First-principles data

Compound & Space group & System & Method & Remark & Result \\
\hline
Nb$_3$Ru & #225 & - & BEEF-vdW & - & atomic volume 16.9 Å3/atom \\
K$_2$SrO$_2$ & #164 & - & r2SCAN+rVV10 & - & compression modulus 33 GPa \\
V2W9Sn & I4/mmm & - & r2SCAN & the magnetic order is undecided & largest atomic magnetic moment 1.12 μB; magnetisation μ$_{0M}$ 0.00 T; magnitude of the spin polarization at the Fermi level 0.00 %; min(E$_{non}$-FM) − E$_{FM}$ -2 meV per magnetic atom \\
Rb$_3$LiMgCl$_6$ & #167 & - & r2SCAN+rVV10 & - & atomic volume 26.7 Å3/atom \\
Zr$_3$NbMoMnGe$_3$ & #71 & - & r2SCAN & - & compression modulus 143 GPa \\
BaO (barium oxide) & #194 & (11-20) slab & r2SCAN+rVV10 & - & specific surface energy 0.55 J/m2 \\
La$_4$Cu$_2$WO$_8$Se$_2$ & #68 & - & r2SCAN & - & compression modulus 91 GPa \\
Mg$_4$VO$_5$ & #87 & - & HSE06 & - & largest atomic magnetic moment 2.20 μB; magnetisation μ$_{0M}$ 0.00 T; min(E$_{non}$-FM) − E$_{FM}$ -41 meV per magnetic atom \\
LaNi$_2$Rh$_3$ (11-20) & #191 & spin-unpolarized & r2SCAN & - & specific surface energy 2.04 J/m2 \\
PbY$_8$Ta$_3$O$_{21}$ (100) & #5 & - & r2SCAN & - & specific surface energy 1.61 J/m2 \\
Cr3Ru2HgGe & P4/nmm & - & r2SCAN & - & modulus of rigidity 55 GPa; Young's modulus E 141 GPa \\
Eu$_4$MgC$_3$P$_2$ & #119 & - & r2SCAN & - & D$_{calc}$ 5.92 g cm⁻³; energy above the convex hull of competing phases 157 meV atom⁻¹; cohesive energy 4.62 eV per atom; electronic DOS g(E$_F$) 0.43 per eV per atom \\
O1-nickel dioxide & #164 & - & r2SCAN+U+rVV10 & - & compression modulus 85 GPa \\
InSiAsO$_6$ & #149 & neutral Vac$_{\mathrm{O}}$ & HSE06 & - & net magnetic moment of the vacancy supercell relative to the pristine supercell 0.00 μB \\
CsIr$_4$Ga$_3$ & #123 & - & r2SCAN+rVV10 & the magnetic order is undecided & magnetic moment per atom 0.18 Bohr magnetons per atom \\
Re2Au4Al2Si & I4/mmm & - & r2SCAN & - & compression modulus 184 GPa \\
Ca$_5$V$_3$O$_{13}$ & #176 & - & r2SCANh & - & magnetic moment per atom 0.00 Bohr magnetons per atom \\
NaLi2Sb & Fm-3m & (111) surface & r2SCAN+rVV10 & - & specific surface energy 0.55 J/m2 \\
Mo$_2$SeS$_3$ & #62 & H$_{\mathrm{i}}$ & the study of a defect in HSE06 (with r2SCAN+rVV10's lattice and size correction) & - & depth of the defect donor level from the conduction band edge (HSE06 hybrid functional) 0.39 eV; acceptor transition level of the defect above the valence band maximum (HSE06) 1.19 eV; deepest defect level from the nearest band edge (HSE06) 0.39 eV; E$_f$(H_i⁺, E$_F$ = E$_{VBM}$) from HSE06 referenced to H$_2$(g) 1.28 eV \\
Ti$_4$WC$_5$ & #87 & - & r2SCAN & - & D$_{calc}$ 7.15 g cm⁻³; cohesive energy 7.32 eV per atom; electronic DOS g(E$_F$) 0.259 per eV per atom \\
PbBi30TcSe40S8 & P1 & - & r2SCAN+rVV10 & - & compression modulus 30 GPa \\
Ni$_{21}$Ga$_7$B & #148 & - & r2SCAN & - & atomic volume 11.0 Å3/atom \\
Ta$_4$MnAl$_7$ (02-21) & #166 & - & r2SCAN & - & specific surface energy 2.02 J/m2 \\
AcInGe & #63 & - & r2SCAN & - & magnetic moment per atom 0.00 Bohr magnetons per atom \\
CuAl$_3$TeS$_4$ & #1 & - & r2SCAN & - & formation energy per atom -0.96 eV per atom \\
Bi2MgTe4 & C2/m & - & r2SCAN+rVV10 & - & modulus of rigidity 14 GPa; Young's modulus E 37 GPa \\
Li3AcN2 & Ia-3 & - & HSE06 & - & calculated minimum direct band gap 2.05 eV \\
As$_2$Te$_3$ (arsenic telluride) & #14 & (010) slab & r2SCAN+rVV10 & - & ionisation energy 4.86 eV \\
MnGa$_{14}$SnAs$_{16}$ (110) & #121 & - & r2SCAN & - & specific surface energy 0.69 J/m2 \\
CsPdCu$_5$P$_2$ & #123 & - & r2SCAN & - & D$_{calc}$ 6.26 g cm⁻³; energy above the convex hull of competing phases 18 meV atom⁻¹; cohesive energy 3.70 eV per atom; electronic DOS g(E$_F$) 0.27 per eV per atom \\
Cu$_2$CoSiO$_4$ & #31 & - & r2SCAN+U & - & D$_{calc}$ 5.20 g cm⁻³; energy above the convex hull of competing phases 141 meV atom⁻¹ \\
Ni$_3$In$_2$Ga & #191 & - & a learned potential, on a structure that the potential relaxed and DFT didn't & - & equilibrium volume V$_0$ from ML force field relaxation only (no DFT relaxation) 16.07 Å3/atom; formation energy from a machine-learning potential on its own relaxed structure without DFT relaxation -0.270 eV per atom; MLIP energy above competing phases (MLIP-relaxed structure, no DFT relaxation) 65 meV atom⁻¹ \\